Compound & Case & Method & Remark & Result \\
\hline
amorphous SiO2 with 4.1 OH per 100 Å² of surface & reaction O-H* + WF6 → O-WF5* + HF at a full inhibitor layer of (dimethylamino)trimethylsilane (bound by SiMe3(NMe2) + H* → SiC3H9* + C2H7N; 2.8 per nm²), 1.45 nm² surface unit cell & optB88-vdW//r2SCAN+rVV10 & not checked against measurements; one patch of a glass that a learned potential made; the slab has a lower form & TS energy relative to separated reactants 1.48 eV; Ea from the adsorbed state 1.91 eV; increase in TS energy caused by the inhibitor, relative to the uninhibited surface, each at its best site 1.37 eV; ΔE_rxn (separated reactants → adsorbed products) 0.42 eV; ΔE_rxn (separated reactants → separated products) 0.87 eV \\
a-Si3N4 slab terminated by NH2 (4.3 nm⁻²) and NH (4.3 nm⁻²) & reaction N-H* + WOCl4 → N-WCl4(OH)*, 1.16 nm² surface unit cell & r2SCAN+rVV10 & this method missed its lab check on barriers; its edge-sharing tetrahedra may be unusually reactive; one patch of a glass that a learned potential made; other bonds change too; the slab has a lower form & TS energy relative to separated reactants -0.61 eV \\
bare tungsten(110) & reaction HfI4 → HfI3* + I* at a full inhibitor layer of bis(dimethylamino)dimethylsilane (bound by SiMe2(NMe2)2 → SiC4H12N* + C2H6N*; 1.3 per nm²), less one molecule per cell,, 1.48 nm² surface unit cell & optB88-vdW//r2SCAN+rVV10 & not checked against measurements & TS energy relative to separated reactants -4.03 eV; increase in TS energy caused by the inhibitor, relative to the uninhibited surface, each at its best site 0.44 eV; ΔE_rxn (separated reactants → adsorbed products) -4.19 eV \\
bare Ru(0001) & reaction [C4H9S]* + Ru(dmbd)(CO)3 → [C4H9S]Ru(dmbd)(CO)2* + CO (Ru(dmbd)(CO)3 = tricarbonyl(2,3-dimethylbutadiene)ruthenium) at a full inhibitor layer of butanethiol (bound by BuSH → C4H9S* + ½ H2; 5.7 per nm²), 1.57 nm² cell & optB88-vdW//r2SCAN+rVV10 & not checked against measurements; from a constrained structure, not a true saddle & TS energy relative to separated reactants 5.91 eV; Ea from the adsorbed state 6.54 eV \\
amorphous HfO2 with 6.7 OH per nm² & reaction MoO2Cl2 → MoO2Cl* + Cl* at a full inhibitor layer of trimethoxy(propyl)silane (bound by Si(nPr)(OMe)3 + H* → SiC5H13O2* + CH4O; 2.5 per nm²), 1.19 nm² cell & r2SCAN+rVV10 & not checked against measurements; from a constrained structure, not a true saddle; one patch of a glass that a learned potential made; the top may be a constrained point on the way into the layer & TS energy relative to separated reactants -0.26 eV; increase in TS energy caused by the inhibitor, relative to the uninhibited surface, each at its best site 1.48 eV \\
amorphous Al2O3 with 7.2 OH per nm² & reaction [C5H7O2]* + Mo(NtBu)2(NMe2)2 → NMe2* + [C5H7O2]Mo(NtBu)2(NMe2) (Mo(NtBu)2(NMe2)2 = bis(tert-butylimido)bis(dimethylamido)molybdenum) at a full inhibitor layer of acetylacetone (enol) (bound by Hacac + OH* → C5H7O2* + H2O; 3.6 per nm²), 1.11 nm² cell & ωB97M-V//r2SCAN+rVV10 & not checked against measurements; a lower path may exist; from a constrained structure, not a true saddle; one patch of a glass that a learned potential made; the slab has a lower form & TS energy relative to separated reactants 4.98 eV \\